DFT results

When Sb occupying Si sites at the coincidence-lattice interface of tetragonal MoSi₂(110) against N-terminated TaN(0001) (WC structure) (substituting for Si 0.8 Å from the interface plane, one solute atom per 0.71 nm², matched at 4:9 surface cells, rotated by 0.1°, TaN strained by 2.8% and 2.5%) is calculated with r²SCAN (remark: not checked against measurements; an idealized interface, with no sites tried inside the TaN; the solute relaxes over 1 Å off that site), the segregation energy relative to a substitutional site in bulk MoSi₂ (negative = favorable segregation) is -1.55 eV.

We ran PBEsol on copper substituted on an Mo site at the coincidence interface of tetragonal MoSi₂(110) with O-terminated low (α) quartz SiO₂(0001) (Γ = 1/1.59 atoms/nm², 9:7 interface supercell, twisted by 19°, SiO₂ lattice strained 4.4% and 4%) (remark: not checked against measurements; an idealized interface, with no sites tried inside the SiO2; the partner has distorted) and found that its E_seg,min (from a substitutional site in bulk MoSi₂, negative if bound) is -2.98 eV.